Crystal	Symmetry	System	experimental value	Theory	Remark	Result
Ru	R-3m	(11-20) face, 5.4 Å slab	Ru (hcp, P63/mmc): work function 4.71 eV (298 K)	PBEsol	-	work function φ 4.60 eV
Y5Si3	P63/mcm	Mn substituting for Si, 1 in 12	-	SevenNet-l3i5 (machine-learned potential)	-	ΔE_sub 2.45 eV
MnZnTi2O6	R3	-	-	r2SCAN	-	a 5.099 angstrom; c-axis lattice parameter 14.03 angstrom
Pt2SSeTe2	P-3m1	bromine incorporated on the sulfur sublattice (Br_S), sublattice concentration 1/6	-	rSCAN	-	density of states N(E) averaged over approximately E_F ± 0.4 eV 0.392 states/eV per atom
TiRu2IrCo4	C2/m	neutral titanium vacancy (V_Ti), calculated in a cell of 32 atoms	-	HSE06	-	density of states N(E) averaged over approximately E_F ± 0.4 eV 0.415 states/eV per atom; spin polarization near the Fermi level 5.14 %; highest spin moment of any atom 2.031 Bohr magnetons
CaAuBi2	P4/nmm	-	-	HSE06	doubtful: it includes the strain energy of another functional's geometry	heat of formation -0.48 eV per atom
AgAsS	Pnma	selenium incorporated on the arsenic sublattice (Se_As), sublattice concentration 1/8	-	HSE06	doubtful	ΔE_sub 0.91 eV
BeCuAgCl4	I-4	-	-	PBEsol	-	electron effective mass m* 0.37 m_0
Pd3Ni3In14	R3m	lead incorporated on the indium sublattice (Pb_In) (next to 4 In and 3 Ni), sublattice concentration 1/28	-	HSE06	doubtful: the k-mesh, or the interpolation on it, may be too coarse	density of states N(E) averaged over approximately E_F ± 0.4 eV 0.187 states/eV per atom
Cu5Zn2Al	-	(100)-oriented film, approximately 7 Å in thickness, {110}-oriented in the parent tetragonal frame, gallium in place of the outermost aluminum	-	GAM	doubtful	density of states N(E) averaged over approximately E_F ± 0.2 eV 0.369 states/eV per atom
Al2GeSe	I-42d	(110) face, 4.1 Å slab	-	HSE06	-	VBM depth below vacuum 5.53 eV
AlB2-type TaB2	P6/mmm	P substituting for B, 1 in 16	-	r2SCAN	-	ΔE_sub 4.02 eV